First-principles data

r²SCAN run on Ba2GaSi [Amm2] finished: resistivity times mean free path along worst axis = 114 ×10⁻¹⁶ Ω m², spin polarisation of current = 8 %
r²SCAN run on Sc4PtGeO [Cmcm] finished: formation energy = -1.6 eV/atom
r²SCAN run on Cr2RuC [R3m] (remark: With all its spins parallel, the crystal lies 22 meV per spin above this order in r2SCAN, which is far less than in the model. So its spins don't follow the model, and none of these values can be relied on) finished: Curie Weiss temperature = -225 K
r²SCAN run on Ag2MgTeS4 [Imma] finished: elastic constant (C44) = 25.0 GPa, elastic constant (C55) = 26.0 GPa, elastic constant (C66) = 28.8 GPa
r2SCAN+rVV10 run on Li3VO4·8H2O [P1] finished: elastic constant (C24) = 1.8 GPa, elastic constant (C25) = 0.2 GPa, elastic constant (C26) = 0.9 GPa, elastic constant (C34) = 1.8 GPa, elastic constant (C35) = -0.1 GPa, elastic constant (C36) = 0.2 GPa
r2SCAN+U run on TlMn2SnO6 [P1] finished: electrons per atom (filled shells, Sn 5s) = 0.7, band centre from the valence band top (filled shells, Sn 5s) = -7.34 eV, electrons per atom (filled shells, Sn 5p) = 0.9, band centre from the valence band top (filled shells, Sn 5p) = -4.96 eV, electrons per atom (filled shells, O 2p) = 5.0, band centre from the valence band top (filled shells, O 2p) = -3.64 eV
r²SCAN run on HfZrPdZn [P4mm] finished: electrons per atom (filled shells, Zn 3d) = 9.9, band centre from the Fermi level (filled shells, Zn 3d) = -7.50 eV
r²SCAN run on Ru5Rh [Cm] finished: states at the Fermi level = 0.82 per eV per atom